Calculated properties

Task: estimate the DFT (PBEsol) result for ZrO₂ with the monoclinic P21/c structure and dual cation substitution by Ba (6.25%) and Nb (12.5%) (zero stress, one Zr₂₆Nb₄Ba₂O₆₄ special quasirandom structure (SQS)) (remark: not checked against measurements).
Answer: computed band gap (counting any defect levels) 2.73 eV

Q: What does CCSD(T)//ωB97X-D3(BJ) give for the gas-phase ion-pair formation e⁻ + IrCp(N2) → IrCp⁻ + N2⁺ + e⁻ (remark: not checked against measurements)?
A: The thermochemical threshold energy at 0 K is 15.75 eV.

Task: estimate the ωB97M-V/C-PCM//B3LYP-D4 result for the aqueous cleavage of the Zr-O bond of Zr(OH)3-OZr(OH)3 (a cluster model of ZrO2) by two HF (3 further explicit waters, etchant at 1 mol/L, its parts already together, a path on which the metal first binds the new group) (remark: this method missed its lab check; includes the metal's uptake of water; the metal may hold too few waters; forms with a further bridge, which can be much lower, were left out).
Answer: Gibbs energy of the fourth transition state relative to the separated reactants (2 H transfers, 25 °C) -167.4 kJ/mol, Gibbs energy of the fourth intermediate relative to the separated reactants (with the bond whole and a new group other than water on the metal, 25 °C) -172.8 kJ/mol, Gibbs energy of the fifth transition state relative to the separated reactants (Zr-O breaks, 25 °C) -165.4 kJ/mol and Gibbs energy of the product complex relative to the separated reactants (25 °C) -214.6 kJ/mol

Task: estimate the BEEF-vdW on rev-vdW-DF2 geometries result for an ordered monolayer of the phosphonic acid C11H26NO3P (R-PO(OH)2 → RPO3H* + H*, R = 11-aminoundecyl, H* on a surface anion) on bare AlN(10-10) (4.32 molecules per nm², 2 per cell) (remark: this kind of calculation missed its lab check; such changes were mostly too negative; protons moved, so the layer isn't quite the equation's product; the molecules pull a cation off the surface, and may etch it).
Answer: change in work function on coating (the step in the vacuum level, with no band bending) -1.49 eV

Q: What does DD-PBE0 on HSE06 geometries give for Li_Zn-Cu_Zn in zinc oxide (ZnO) (charge -1, spin 1/2, about Cs symmetry, nucleus: Zn with 4 O at 1.95 to 1.98 Å, 3.25 Å from the atom with the most spin) (remark: the isotropic part lacks core polarization)?
A: The isotropic ⁶⁷Zn hyperfine coupling a is 1.49 MHz and the axial ⁶⁷Zn hyperfine coupling b (A∥ = a + 2b) is 0.35 MHz.

Q: What does rev-vdW-DF2 give for Rh(acac)3 adsorbed on Rh(211) precovered with 5.6 NH per nm² (1.78 nm² cell, acac: acetylacetonate) (remark: this method missed its lab check on clean surfaces; it binds differently on the clean surface)?
A: The change in adsorption energy from the clean surface (positive if weaker) is 1.46 eV.

Q: What does r2SCAN meta-GGA give for substitutional gallium (Ga_Hf) near the interface in an amorphous HfO₂-on-InGa₃Zn₂O₈ stack, both layers amorphous (within a-HfO₂, 1.5 Å beyond interface 2, first shell of 6 O) (remark: one site in one model; includes a wider rearrangement of the stack; involves a charge at which the stack's own anions bond to each other; the same calculation in HSE06 missed its lab check)?
A: The effective correlation energy U (charge 0) is 0.09 eV.

Task: estimate the HSE06 on r2SCAN geometries result for a Ga atom (bonded to 5 O; 3.92 Å from the defect) at an O vacancy (charge 0; the missing O was bonded to 2 Ga; nearest metals Ga at 1.7 Å, Ga at 1.7 Å, Zn at 2.7 Å, Ga at 2.9 Å and Zn at 3.1 Å) in amorphous In-Ga-Zn oxide (In:Ga:Zn = 1:4:1) (remark: such values missed their lab check; a learned potential made the glass; the sign means little, as η is near 1).
Answer: quadrupole coupling C_Q of ⁷¹Ga 19.2 MHz

Task: estimate the LAK on r2SCAN geometries result for a metal with a share of the trapped electrons at an O vacancy holding one H (charge -1; with two electrons trapped on metals) in amorphous indium-gallium oxide (2:1 In:Ga) (remark: such values missed their lab check, which had only other elements; a learned potential made the glass; most sites may ionize in a larger cell; some sites aren't minima in HSE06; some sites include a lasting rearrangement of the glass; most sites are probably less stable than at charge +1).
Answer: size of the quadrupole coupling C_Q of ¹¹⁵In (mean over the 13 sites where it's bonded to 4 O) 232 MHz and size of the quadrupole coupling C_Q of ¹¹⁵In (mean over the 4 sites where it's bonded to 5 O) 279 MHz

Q: What does r2SCAN+rVV10 give for a ZrSSe-on-ZrS₂ heterobilayer at a fractional upper-layer shift of 5/12 of the long unit-cell diagonal from the AbC CbA registry, ZrSSe ordered Se-Zr-S bottom to top (strain-matched to a common lattice, stacking letters run upward with anion sites capitalized, AbC AcB falls at 1/3) (remark: not checked against measurements)?
A: The energy relative to AbC AcB stacking is 7.22 meV per unit cell, the interlayer spacing between the facing atomic planes is 3.168 Å and the electrostatic potential step (vacuum above minus below) is 86.5 mV.

Task: estimate the HSE06 at r2SCAN's lattice result for Sc_Hf-C_O in hafnium oxide (HfO₂) [Pca2₁] (charge +2, at a 3-fold site of O, C1 symmetry, local vibrational mode: the highest of 2) (remark: its lab check passed, but had no case like this).
Answer: harmonic wavenumber 1119 cm-1

Q: What does ωB97M-V/SMD//B3LYP-D4 give for the TiO₂ model cluster TiF₃-OTi(OH)₃ at the third transition state of its titanium–oxygen bond cleavage by HF in aqueous medium (3 further explicit waters, etchant at 1 mol/L, a path on which the metal first binds the new group; at this point: Ti-O breaks)?
A: The Ti-O Wiberg bond order (bond to the leaving group) is 0.06, the intrinsic atomic orbital charge on the central Ti is 1.67 e and the intrinsic atomic orbital charge on the leaving O is -0.77 e.

Q: What does LAK on r2SCAN geometries give for BP (F-43m) with C on 6.25% of the B sites (2.7×10²¹ cm⁻³) (periodic array of neutral dopants, at the undoped r2SCAN lattice, no spin-orbit coupling) (remark: the same calculation in HSE06 missed its lab check)?
A: The optical effective mass (undoped host with as many electrons in rigid bands) is 0.452 m_e and the unscreened plasma energy (undoped host with as many electrons in rigid bands) is 2.86 eV.

Q: What does r2SCAN meta-GGA give for an O vacancy near the interface of orthorhombic Hf0.5Zr0.5O2(100) on amorphous Al2O3 (0.0 Å into the amorphous Al2O3 from interface 1) (remark: one site in one model; one charge is only metastable; the glass itself may hold the carrier; the same calculation in HSE06 missed its lab check)?
A: The transition level above valence band of orthorhombic Hf0.5Zr0.5O2 (0/-1) is 4.50 eV.

Q: What does r2SCAN+rVV10 give for a Ga dangling bond (backed by three N) near the interface of SiO2 on the polar faces of GaN (0.7 Å into the GaN from interface 1, the Ga face, (0001), of GaN against SiO2, total charge 0, reaction: among the atoms of Ga-F + H2O, a step that breaks Ga-F, Ga-O and Ga-O and forms Ga-O, Ga-O and Ga-F) (remark: one path at one site in one model; a more direct path may be much lower; not checked against measurements)?
A: The forward barrier is 0.18 eV and the reverse barrier is 1.63 eV.

Q: What does r2SCAN meta-GGA give for a Ga atom (with a share of the trapped electrons; neighbours O at 1.82, 1.92 and 2.02 Å; nearest metal Ga at 2.56 Å; 1.54 Å from the defect) at an O vacancy (charge 0; the missing O was bonded to 3 Ga; nearest metals Ga at 1.5 Å, Ga at 1.8 Å, Ga at 2.4 Å, Ga at 2.9 Å and In at 3.6 Å) in amorphous indium-gallium oxide (1:5 In:Ga) (remark: not checked against measurements; a learned potential made the glass; with the core hole its sign may differ)?
A: The initial-state Ga 1s binding-energy shift (relative to its element's mean in the defect-free film) is -0.04 eV and the initial-state Ga 1s binding-energy shift (relative to the same atom without the defect) is -0.06 eV.

Task: estimate the r2SCAN-D4/SMD//B3LYP-D4 result for the aqueous cleavage of the Si-O bond of Si(GeH3)3-OH (a cluster model of SiGe) by water (3 further explicit waters, in pure water, associative path) (remark: this method missed its lab check; the change with temperature is unreliable).
Answer: log10 of the Eyring rate per bond in s⁻¹ (80 °C, in pure water) 0.8 and log10 of the Eyring rate per bond in s⁻¹ (160 °C, in pure water) 1.4

Q: What does r2SCAN meta-GGA give for the point defect Co_Si in nickel silicide (NiSi₂) [Fm3̄m]?
A: The Bader charge of Co is -0.11 e, the magnetic moment of Co is 0 μB, the relaxation volume is -8.4 Å³, the shortest Co-Si distance is 2.48 Å and the shortest Co-Ni distance is 2.52 Å.

Q: What does r2SCAN-D4//ωB97X-D3(BJ) give for the reactant complex of the gas-phase ligand exchange WO(CH3)2F2 + Al(CH3)3 → WO(CH3)3F + Al(CH3)2F (singlet) (remark: not checked against measurements)?
A: The enthalpy at 298 K relative to the separated reactants is -60.8 kJ/mol.

Task: estimate the harmonic transition-state theory on optB88-vdW//rev-vdW-DF2 result for the reaction Co(CO)4* → Co(CO)3* + CO* on Co/Si-terminated CoSi(100) precovered with 13.7 Si per nm² (1.17 nm² cell) (remark: the same calculation in rev-vdW-DF2 missed its lab check on clean surfaces' barriers; the saddle has no imaginary mode on a rigid slab; the surface itself rearranges; may be too fast, as any rise to the separated fragments isn't counted).
Answer: log10 of the reaction probability per collision from the gas (300 °C) 0.0

Q: What does RPBE//rev-vdW-DF2 give for the elementary step Al(CH₃CH(CH₂)CH₃)2* + RuCl₂(CO)₃* → Al(CH₃CH(CH₂)CH₃)2Cl* + RuCl(CO)₃* on RuAl(110) with mixed Al/Ru termination (remark: the saddle has no imaginary mode on a rigid slab)?
A: The activation barrier from the separately adsorbed reactants is 0.40 eV.

Q: What does HSE06 hybrid DFT give for Zn on Ge's site in rutile GeO2 [P42/mnm] (charge +1, spin 3/2, about C2h symmetry)?
A: The net spin on all the Ge atoms is -0.06 electrons, the net spin on all the O atoms is 2.89 electrons and the net spin on all the Zn atoms is 0.17 electrons.

Q: What does r2SCAN ΔSCF on r2SCAN+rVV10 geometries give for a Ta atom (in Cl4Ta; bonded to 4 Cl, and to 2 O of the surface) of reacted TaCl5 (split into Cl4Ta (on Ga and O) and Cl (on Ga)) on adsorbate-free β-Ga₂O₃(010) (surface concentration Γ = 0.73 nm⁻²) (remark: not checked against measurements; the surface is metastable, as it has a lower form; other products may be lower; less sure, as electrons probably drifted into a level that the hole pulls down; less sure for a transition metal in a compound)?
A: The core-level Ta 4f7/2 binding-energy shift (relative to Ta bonded to 5 Cl in gaseous TaCl5) is -1.38 eV and the final-state (screening) part of the Ta 4f7/2 shift (relative to Ta bonded to 5 Cl in gaseous TaCl5) is -1.10 eV.

Q: What does r2SCAN meta-GGA give for MgZnO₂ in space group Pmc2₁ with 3.12% Nb substitution on the Zn sublattice, 6.6×10²⁰ cm⁻³ (chemically ordered alloy, periodic neutral impurities, r2SCAN lattice of the undoped host, spin-orbit coupling neglected) (remark: not checked against measurements)?
A: The shift on doping of the lowest level into which the valence band edge splits (majority spin) is -0.082 eV, the spectral weight of the lowest level into which the valence band edge splits (majority spin) is 32 %, the shift on doping of the second-lowest level into which the valence band edge splits (majority spin) is 0.031 eV and the spectral weight of the second-lowest level into which the valence band edge splits (majority spin) is 57 %.